{"compound": "*CH₃CH₂CHC → *CH₂CH₂CHC + *H over Ru(0001)", "method": "optB88-vdW//rev-vdW-DF2", "remark": "not checked against measurements", "ΔE of reaction with adsorbates at infinite separation [eV]": 0.00}
{"compound": "methyl-terminated amorphous SiO₂ with residual OH (2.8 Si-CH₃ and 1.4 OH per nm²), a model of SiOCH", "system": "reaction O-H* + SiMe2Cl2 → O-SiMe2Cl* + HCl (SiMe2Cl2 = dichlorodimethylsilane), simulation cell cross-section 1.45 nm²", "method": "ωB97M-V//r2SCAN+rVV10", "remark": "not checked against measurements; one patch of a glass that a learned potential made; the slab may have a lower form", "ΔE, separated reactants → adsorbed products [eV]": -0.79, "net reaction energy with reactants and products at infinite separation [eV]": -0.48, "by-product desorption energy [eV]": 0.31}